Formula; Space group; Case; Method; Remark; Result; experiment
Sr4ZnCdO6; C2/m, #12; under 2 GPa; r2SCAN; -; atomic volume 15.4 Å³ per atom; -
Mo3Se4Te2; P3m1; at 3 GPa; CHGNet 0.3.0+D3(BJ) (machine-learned potential); -; atomic volume 20.5 Å³ per atom; -
Pb2Sn3HgTe6; C2/m; -1.6% uniaxial strain along [010]; r2SCAN; -; atomic volume 32.4 Å³ per atom; -
In4SiO8; C2/m, #12; under 12 GPa; PBEsol; doubtful; directional harmonic mean hole mass ⟨1/m_h*⟩⁻¹ 3.538 m_e; -
CaGa4O7; C2/c, #15; ε_[010] = +0.5%, uniaxial; DD-r²SCANH; -; calculated min. direct gap 5.905 eV; -
CoIr2Al4; C2/m, #12; -; r2SCAN; -; "density 9.063 g/cm^3; mean distance to the closest neighbouring atom 2.446 Å; unit-cell edge length a 12.79 Å; b lattice parameter 2.855 Å; length of lattice vector c 6.316 Å; angle β between the conventional lattice vectors a and c 118.9 degrees"; -
P3Cl14Br; I4/m, #87; ε_[110] = -3%, uniaxial; HSE06; doubtful; directional harmonic mean hole mass ⟨1/m_h*⟩⁻¹ 5.217 m_e; -
MnGe; Pm-3m, #221; -; PET-OMat-S (machine-learned potential); -; atomic volume 12.6 Å³ per atom; -
Cd6Co; R-3, #148; -; PBEsol; -; magnetic moment 0.11 Bohr magnetons per atom; -
Ni4S; P-42_1c, #114; -; PBEsol+DMFT; -; "maximum PM-phase persistent d-shell moment 0.113 μB; max. instantaneous d moment 0.986 μB; quasi-particle mass in units of the bare band mass 1.577"; -
open-framework Si (Si24); Cmcm; -0.8% uniaxial strain along [001]; MS0; -; "directional harmonic mean hole mass ⟨1/m_h*⟩⁻¹ 0.342 m_e; E(ε) − E(0) 0.656 meV atom⁻¹; stress along the uniaxial loading direction (positive for tension) -1.197 GPa"; unstrained Si (phase not stated): hole mass = 0.16 m_e (lowest hole mass)
ScAl6GaN8; P3m1, #156; ε_[0001] = +3.6%, uniaxial; r2SCAN; -; atomic volume 11.2 Å³ per atom; -